DFT results

Mn3Ni12Au in P4/mmm by DFT (r2SCAN) -> mass per unit volume 9.64 g/cc, decomposition energy (negative if stable) 45 meV/atom, cohesive energy per atom 4.42 eV atom⁻¹, density of states at the Fermi energy 0.71 per eV per atom
2H-S<sub>2</sub>Sn by HSE06+D3 -> total magnetic moment per atom 0.00 μB/atom
Cl28 Tl4 U1 Y7 in P1 by r²SCAN+rVV10 -> calculated electronic band gap 1.37 eV
tetragonal cobalt platinum phosphide CoPt<sub>5</sub>P in P4/mmm, tetragonal by DFT (r2SCAN) -> bulk modulus B 236 GPa
orthorhombic Ce<sub>2</sub>O<sub>9</sub>P<sub>2</sub> in Cmce, orthorhombic by r²SCAN+U -> bulk modulus B 124 GPa
(01-12)-oriented rhombohedral titanium tungsten carbide TiW<sub>4</sub>C<sub>5</sub> surface in R-3m, rhombohedral by DFT (r2SCAN) -> work function φ 4.84 eV
monoclinic Co<sub>6</sub>Cu<sub>4</sub>Mn<sub>2</sub>O<sub>16</sub>Pb in C2/m, monoclinic by r²SCAN+U -> shear modulus μ 56 GPa, modulus of elasticity 147 GPa
Ba3PtZrSe2S4 in P21/c by DFT (r2SCAN) -> bulk modulus B 42 GPa
GeSe2 in P21/c by DFT (r2SCAN) -> electronic part of the relative permittivity at the r²SCAN level 6.16
triclinic AlCaO<sub>6</sub>TiY in P-1, triclinic, interstitial Cu atom (Cu<sub>i</sub>) by the study of a defect (r²SCAN, against HSE06's band edges) -> defect formation energy for a midgap Fermi level, minimized over the allowed atomic chemical potentials 3.64 eV, Cu_i formation energy (E<sub>F</sub> at midgap, elemental Cu reference) 3.64 eV
(11-23)-oriented hexagonal scandium nickel boride Sc<sub>3</sub>Ni<sub>7</sub>B<sub>2</sub> surface in P6<sub>3</sub>/mmc, hexagonal, ISPIN = 1 by DFT (r2SCAN) -> surface energy 2.26 J m-2
hexagonal hafnium gallium carbide Hf<sub>2</sub>GaC in P6<sub>3</sub>/mmc, hexagonal by DFT (PBEsol) -> cell volume per atom 15.9 A^3/atom